Calculated properties

GGA-PBE gives IrCoSi2 (Pmc2_1, no. 26) a volume of 12.9 Å3/atom. GGA-PBEsol gives Cu2ScAlO4 (P-6m2, no. 187) ((2,2) superlattice) a volume of 11.2 Å3/atom. PET-MAD-S 1.6 (machine-learned potential) gives Ba2F2IBr (P4mm, no. 99) ((1,1) superlattice) a volume of 27.8 Å3/atom. EAM (force field) gives Co6NiPd (Pmm2, no. 25) ((1,1) superlattice) a volume of 11.7 Å3/atom. GGA-PBEsol predicts that LiAgTa2O6 (R32) (1 + 1 superlattice) has a volume of 11.4 Å3/atom. GGA-PBE gives TaNbCN (P3m1, no. 156) ((4,4) superlattice) a volume of 11.1 Å3/atom. GGA-PBE predicts that Ti2Ta2CN (Cmm2, no. 35) ((2,2) superlattice) has a volume of 13.3 Å3/atom. MACE-MPA-0 (machine-learned potential) gives Pt2NiPdSi2 (P-4m2, no. 115) ((2,2) superlattice) a volume of 14.9 Å3/atom. MACE-MPA-0 (machine-learned potential) gives PtNiSi (F-43m) a volume of 14.1 Å3/atom. GGA-PBEsol predicts that Ru2ZnSn (P4/mmm, no. 123) has a volume of 14.7 Å3/atom. GGA-PBE predicts that AlGaAsSb (Pm) (1 + 1 superlattice) has a volume of 26.9 Å3/atom. PET-MAD-S 1.6 (machine-learned potential) predicts that In2GaAlAs2P2 (Pmm2, no. 25) ((2,2) superlattice) has a volume of 24.2 Å3/atom.